Computed values

Compound & Case & Method & r$_{min}$(Ag–Al) measured from the solute [Å] & r$_{min}$(Ag–Ru) measured from the solute [Å] & Bader charge of the Ag solute [e] & Voronoi cell volume of the Ag solute [Å³] \\
\hline
Ag substituting for Ru at the Σ3 (111)[1$\bar{1}$0] symmetric tilt grain boundary in RuAl with the CsCl structure & lowest-energy site, one solute atom per 0.62 nm² & r²SCAN & 2.66 & 2.91 & -0.85 & 14.4 \\